DFT results

gaseous TiO(OH)2⁺ (doublet, cation of: dihydroxooxotitanium) was studied in ωB97X-D3(BJ), where its Hirshfeld charge on Ti equals 1.08 e, its Hirshfeld charge on the terminal O atom bonded to the central Ti equals -0.08 e, its charge on each hydroxyl ligand (Hirshfeld) equals 0.00 e, its net Hirshfeld spin population at the Ti site equals -0.03, its Hirshfeld spin density on the terminal O of the central Ti atom equals 0.95 and its Hirshfeld spin population on each OH ligand equals 0.04.
Within ωB97X-D3(BJ), gaseous Ti(NH2)3 (name: triamidotitanium) is found to have a Hirshfeld charge on Ti of 0.52 e, a Hirshfeld charge on each NH2 ligand of -0.17 e, a net Hirshfeld spin population at the Ti site of 0.99 and a Hirshfeld α − β electron population on each amido ligand of 0.00.